Compound & Symmetry & Case & Functional & Remark & Result \\
\hline
H loss from CH₂CHC* to give CHCHC* and H* on Si-terminated C49-TiSi₂(021) (a axis shortest, b axis longest) & - & - & harmonic transition-state theory on r²SCAN+rVV10//rev-vdW-DF2 & the same calculation in rev-vdW-DF2 missed its lab check on barriers & log₁₀ of the forward rate constant k_f (s⁻¹) at 200 °C 3.6; log₁₀ of the forward rate constant k_f (s⁻¹) at 300 °C 5.2; log₁₀ of the forward rate constant k_f (s⁻¹) at 400 °C 6.4; log10 of the reverse rate constant in s⁻¹ at 300 °C, per site at unit coverages 1.9 \\
pair of neutral Al and Sr atoms in vacuum & - & lowest electronic state found & scalar-relativistic r²SCAN & - & energy of the HOMO with the atoms 1.1 Å apart -2.89 eV; energy of the HOMO with the atoms 1.2 Å apart -2.68 eV; energy of the HOMO with the atoms 1.3 Å apart -2.70 eV; energy of the HOMO with the atoms 1.4 Å apart -2.72 eV; energy of the HOMO with the atoms 1.5 Å apart -2.72 eV; energy of the HOMO with the atoms 1.6 Å apart -2.67 eV \\
Cl interstitial in amorphous In-Ga-O (In:Ga = 1:5) & - & at a site where it rests at charge -1 as a chloride ion, with Cl bonded to Ga at 2.38 Å, In at 2.70 Å, Fermi level at the conduction band minimum, against ½Cl2 & HSE06 (relaxed in HSE06) & a learned potential made the glass; not checked against measurements; one site in one model & E_f (q = -1) -0.62 eV \\
freestanding (101)-oriented ZrO₂ thin film 8 cation layers thick, cut from the ferroelectric orthorhombic Pca2_1 phase & - & polar axis c, 1×2 cell, with 3 × (OH⁻ added on the positive face and H⁺ added on the negative face) per 74 Å² cell & r²SCAN+rVV10 & not checked against measurements & polymorph energy of the bulk from which the slab was cut, measured from the monoclinic (P21/c) bulk 34.8 meV per cation \\
4H-SiC & P63mc & C on Si's site next to interstitial H, 4H polytype, charge 0, spin 1/2, on the hexagonal site of Si, about Cs symmetry, nucleus: Si with 4 C at 1.88 to 1.94 Å, 3.05 Å from the atom with the most spin, mean of 2 alike & HSE06 & the isotropic part lacks core polarization & weakest principal silicon-29 hyperfine coupling -20.5 MHz; ²⁹Si principal hyperfine coupling constant (intermediate in magnitude) -21.3 MHz; ²⁹Si principal hyperfine coupling constant of largest magnitude -25.9 MHz \\
Ni₅Ga₃Sn₂ & Cmcm & r2SCAN structure, axes a < c < b & r²SCAN + Boltzmann transport with a constant mean free path & this method missed its lab check; so anisotropic that a polycrystal's value can lie far from the mean & ordinary low-field Hall coefficient R_H for B ∥ a at 295 K (negative for electrons) 3.35 ×10⁻¹⁰ m³/C; 295 K ordinary Hall coeff. (low field, B along b, − for electrons, + for holes) 0.053 ×10⁻¹⁰ m³/C; ordinary Hall resistivity per unit field ρ_H/B at 295 K for weak B along c (negative for electron-like conduction) 0.345 ×10⁻¹⁰ m³/C; direction-averaged ordinary low-field Hall coefficient R_H at 295 K (negative for electrons) 1.25 ×10⁻¹⁰ m³/C \\
calcium disilicide & R3̄m & Si vacancy (V_{Si}) & RPBE + transition-state theory with r²SCAN vibrations & the same calculation in r2SCAN missed its lab check on diffusion in compounds & log10 D_defect (cm²/s) at 300 °C, in-plane (⊥ c) -4.7 \\
Ga occupying a single Si vacancy 3.1 Å below the δ-Ni₂Si(100) surface with Ni termination & - & axes b < a < c & rev-vdW-DF2 & this method missed its lab check on pure metals & segregation energy ΔE_seg referenced to a like site 3.5 Å beneath the surface (negative values favour this site) 0.06 eV \\
La–O bond in gas-phase LaO & - & - & CCSD(T)//ωB97X-D3(BJ) & not checked against measurements; includes a large, rough spin-orbit shift; spin-contaminated; an atom's spin-orbit lowering may be too small & energy required to break the bond at T = 0 K 7.92 eV \\
Cu2O(100) with 5.6 bridging OH per nm² (a model of copper's native oxide) & - & reaction [C5H7O2]* + Hf(NMe2)4 → NMe2* + [C5H7O2]Hf(NMe2)3* (Hf(NMe2)4 = tetrakis(dimethylamido)hafnium) at a full inhibitor layer of acetylacetone (enol) (bound by Hacac + OH* → C5H7O2* + H2O; 2.8 per nm²), 1.43 nm² cell & optB88-vdW//r²SCAN+rVV10 & not checked against measurements; a surface atom is drawn up, over an unknown barrier; in the adsorbed product the ligand only bridges to the surface & reaction energy from the separated reactants to the adsorbed products -0.23 eV \\
adsorbate-free W (110) facet & - & C atom (in C2H5Al; bonded to 3 H and C) of reacted AlEt3 (split into C2H5Al (on W) and 2 × C2H5 (on W)), coverage 0.88 per nm² & RPBE ΔSCF on r²SCAN+rVV10 geometries & its lab check passed, but had no case like this; other products may be lower; the hole is probably overscreened in this small cell; a charge-transfer final state, so the main line may lie higher & BE(C 1s) relative to the Fermi edge with single-line experimental calibration 285.15 eV \\
CH₂NH₂* → CH₂* + NH₂* on Si-terminated NiSi₂(111) & - & - & rev-vdW-DF2 & this method missed its lab check & intrinsic activation energy of the surface step, from the adsorbed reactant 0.96 eV \\
amorphous SiO₂ film surface with an areal OH density of 4.1/nm² & - & reaction MoF6 → MoF5* + F* at a full inhibitor layer of butylphosphonic acid (bound by BuPO3H2 + OH* → PC4H10O3* + H2O; 3.4 per nm²), 1.45 nm² cell & r²SCAN+rVV10 & not checked against measurements; one patch of a glass that a learned potential made; the slab has a lower form & reaction energy from the separated reactants to the adsorbed products 0.01 eV \\
zinc-blende SiGe & F-43m & interstitial H next to interstitial O, an ordered alloy, charge +1, C1 symmetry, local vibrational mode: the highest of 5 found about its light atoms, mainly a stretch of O-H & HSE06 at r²SCAN's lattice & further local modes may be missing & harmonic wavenumber for a supercell of 64 lattice sites with single-k-point sampling 3494 1/cm \\
gaseous WOBr2 & - & name: dibromooxotungsten & CCSD(T)//ωB97X-D3(BJ) & not checked against measurements & vertical detachment energy (VDE) of the anion 2.12 eV \\
initially bare monoclinic HfO2(-111), after replacing 3.1 O per nm² by S & - & 1.31 nm² cell & r²SCAN+rVV10 & - & Q_Bader (mean, before modification) of surface Hf that ends up bonded to 1 added S 2.69 e; avg. Bader partial charge, surface Hf carrying 1 added S, after modification 2.62 e; mean Hf–O back-bond length before modification, for back bonds that stay intact, surface Hf bonded to 1 of the added S 2.119 Å; ⟨d(Hf–O)⟩ of the intact back bonds after modification for surface Hf bonded to 1 of the added S atoms 2.102 Å \\